Calculations on an intermetallic Y2CoZn(110) slab [P4/mmm, tetragonal] (9.6 Å film) with BLYP (remark: doubtful: it includes the strain energy of another functional's geometry) yield a surface formation energy of 0.95 J/m².